First-principles data

bare Ru(0001), reaction HfCp(NMe2)3 → C11H22HfN3* + H* (by C-H scission; HfCp(NMe2)3 = (cyclopentadienyl)tris(dimethylamido)hafnium) at a full inhibitor layer of HCOOH (bound by HCOOH → CHO2* + ½ H2; 7.6 per nm²), 1.57 nm² cell by r²SCAN+rVV10 (remark: an unconfirmed saddle; the inhibitors move aside, over an unknown barrier) -> reacting C-H distance at the transition state 1.69 angstrom, reacting H-Ru distance at the transition state 1.84 angstrom, reacting C-Ru distance at the transition state 3.51 angstrom